Calculated properties

Cl-covered Ge(001)-2×1, reaction Ge2H6(g) + Cl* → GeH3* + GeH3Cl(g) (exchange with a surface group; the two bonds swap partners) at a surface Ge atom, 2.56 nm² cell by RPBE//r2SCAN+rVV10 (remark: not checked against measurements) => ΔE_ads before reaction (negative if bound) 0.15 eV, reaction energy from separated reactants to separated products -0.19 eV, ΔE_rxn from the separated reactants to the adsorbed products, prior to desorption 0.70 eV, product desorption energy -0.89 eV
fluorinated wurtzite ZnO(10-10), with 11.9 F per nm², ligand transfer F* + BI3 → I* + BFI2, which hands I to a top Zn atom (originally bonded to 4 F and 1 O), 1.34 nm² cell by r2SCAN+rVV10 (remark: not checked against measurements; the surface is metastable, as it has a lower form) => adsorption energy of the reactant in the initial state, negative when bound -1.51 eV, ΔE_rxn (separated reactants → adsorbed products, before desorption) -1.64 eV, overall reaction energy for the lowest-energy surface structure found, separated reactants to separated products -1.67 eV
Si(100)-(2×1), with one H on each dimer atom, reaction Si-H* + SiH2(NHtBu)2 → Si-SiH2(NHtBu)* + tBuNH2 (ligand exchange on a hydrogen-ended surface), 1.18 nm² cell by HSE06-D3(BJ)//r2SCAN+rVV10 with a ωB97M-V cluster correction (remark: not checked against measurements) => pre-reaction adsorption energy (negative = energetically favorable) -0.68 eV, reaction energy from separated reactants to separated products 0.27 eV, energy of the adsorbed products relative to the separated reactants, prior to desorption -0.06 eV, gaseous product desorption energy 0.33 eV
Si0.5Ge0.5(100)(2×1) with two Cl per dimer (one on each atom), etch step (*Ge)(*Si)SiCl2 + HCl(g) → (*Ge)SiCl3 + *SiH (HCl breaking the Si-Si back bond; once the site has reacted with 1 HCl), cell area 1.22 nm² by RPBE//r2SCAN+rVV10 (remark: not checked against measurements; includes the strain of a crowded layer; one random arrangement of the alloy) => energy of adsorption before reaction (negative = favourable) 0.08 eV
bare Pt(111) surface, reaction Ni(CO)4 → Ni(CO)3* + CO* (dissociative adsorption), 1.07 nm² supercell by rev-vdW-DF2//r2SCAN+rVV10 (remark: not checked against measurements; its electronic state is in doubt) => ΔE_ads before reaction (negative if bound) -2.78 eV, E(product) − E(separated reactants) -3.06 eV, energy of reaction from isolated reactants to product, at the best site identified -3.18 eV
bare tetragonal W2N(001), of the β-Mo2N type, etch step *W + *NH2 + HF(g) → *W-F + NH3(g) (HF turning NH2 into NH3; once the site has reacted with 2 HF), 1.46 nm² cell by RPBE//r2SCAN+rVV10 (remark: not checked against measurements; its electronic state is in doubt; the surface is metastable, as it has a lower form) => adsorption energy of the reactant in the initial state, negative when bound -0.25 eV, reaction energy from the separated reactants to the separated products 0.25 eV, ΔE_rxn (separated reactants → adsorbed products, before desorption) -1.05 eV
β-Si3N4(10-10) with 4.5 × 10¹⁴ NH2/cm² and 4.5 × 10¹⁴ NH/cm², etch step (*N)SiF3 + HF(g) → *NH + SiF4(g) (HF breaking the last Si-N back bond; once the site has reacted with 2 HF; the site also has a dative bond to *NH2), cell area 1.32 nm² by RPBE//r2SCAN+rVV10 (remark: not checked against measurements) => energy of adsorption before reaction (negative = favourable) -0.48 eV, reaction energy from separated reactants to separated products -1.07 eV, ΔE (separated reactants → adsorbed products) -1.14 eV, desorption energy of the gas-phase product 0.07 eV
clean InAs(110), reaction Ga(C2H5)3(g) → Ga(C2H5)2* + C2H5* (dissociative adsorption; Ga(C2H5)2 goes to the As atom and C2H5 to the In atom) at two bonded surface atoms (bare In and bare As), 1.57 nm² cell by rev-vdW-DF2//r2SCAN+rVV10 (remark: not checked against measurements) => ΔE_ads before reaction (negative if bound) -1.09 eV, E(product) − E(separated reactants) -1.12 eV
bare GaAs(111)B-(2×2), reaction Sb(CH3)3(g) → Sb(CH3)2* + CH3* (dissociative adsorption) at two atoms of one trimer (bare As and bare As), 1.66 nm² supercell by HSE06-D3(BJ)//r2SCAN+rVV10 (remark: not checked against measurements) => ΔE_ads before reaction (negative if bound) -0.83 eV, energy of reaction from isolated reactants to product, at the best site identified -0.97 eV
hydroxylated α-Al2O3(0001), with 15.3 bridging OH per nm², reaction O-H* + TiF4 → O-TiF3* + HF (first ligand exchange), 1.37 nm² cell by HSE06-D3(BJ)//r2SCAN+rVV10 (remark: not checked against measurements) => pre-reaction adsorption energy (negative = energetically favorable) -1.20 eV, reaction energy from separated reactants to separated products -1.08 eV, energy of the adsorbed products relative to the separated reactants, prior to desorption -1.85 eV, gaseous product desorption energy 0.77 eV
α-cristobalite SiO2(101) with a single-silanol density of 4.9 nm⁻², reaction O-SnBr3* + H2O → O-SnBr2(OH)* + HBr (co-reactant's ligand exchange; following O-H* + SnBr4 → O-SnBr3* + HBr; the grafted Sn is bonded to one O of the surface), cell area 1.63 nm² by HSE06-D3(BJ)//r2SCAN+rVV10 with a ωB97M-V cluster correction (remark: not checked against measurements) => pre-reaction adsorption energy (negative = energetically favorable) -0.95 eV, reaction energy from separated reactants to separated products 0.59 eV, energy of the adsorbed products relative to the separated reactants, prior to desorption 0.18 eV, gaseous product desorption energy 0.41 eV
hydroxylated rutile-SnO2(110) carrying 4.7 terminal OH nm⁻² and 4.7 bridging OH nm⁻², reaction OH* + phenol → OPh* + H2O (surface group's replacement), 1.29 nm² supercell by rev-vdW-DF2//r2SCAN+rVV10 (remark: not checked against measurements; sensitive to the slab's thickness) => ΔE_ads before reaction (negative if bound) -0.77 eV, reaction energy from separated reactants to separated products 0.10 eV, overall reaction energy at the best site found, separated reactants to separated products -0.01 eV, ΔE_rxn from the separated reactants to the adsorbed products, prior to desorption -0.55 eV, product desorption energy 0.65 eV